Simulation summary

defect chalcopyrite HgGa₂Se₄ (I4̄, No. 82), uniaxial strain ∥ [001]: +3%, transverse dimensions constant by PBEsol -> electron band mass 0.10 mₑ
α-NiMoO₄, +2.4% equibiaxial strain in (100) by r2SCAN (remark: doubtful) -> electron band mass 1.94 mₑ
Rb₂InAsBr₆ (R3̄, No. 148) by HSE06 -> electron band mass 0.20 mₑ
LiSeAsS (Cm) by r2SCAN (remark: doubtful) -> electron band mass 0.11 mₑ